With HSE06 hybrid DFT, we obtain for substitutional Li (LiC) in diamond (carbon) (charge 0, spin 3/2, about C3v symmetry, nucleus: C with 4 C at 1.53 to 1.55 Å, 5.3 Å from the atom with the most spin, mean of 3 alike) a principal ¹³C hyperfine value (smallest in size) of 6.57 MHz, a principal ¹³C hyperfine value (middle in size) of 6.67 MHz, a principal ¹³C hyperfine value (largest in size) of 11.5 MHz and a core-polarization part of the isotropic ¹³C hyperfine coupling of -1.54 MHz. Calculations on As on the Si site complexed with vanadium on the Si site in 4H-silicon carbide (4H polytype, charge +1, spin 1/2, on the hexagonal site of Si and the quasi-cubic site of Si, about Cs symmetry, nucleus: C with 3 Si at 1.86 to 1.89 Å and 1 V at 1.94 Å, 1.94 Å from the atom with the most spin, mean of 2 alike) with HSE06 hybrid DFT yield a principal ¹³C hyperfine value (smallest in size) of -16.5 MHz, a principal ¹³C hyperfine value (middle in size) of -19.0 MHz, a principal ¹³C hyperfine value (largest in size) of -19.6 MHz and a core-polarization part of the isotropic ¹³C hyperfine coupling of 4.45 MHz.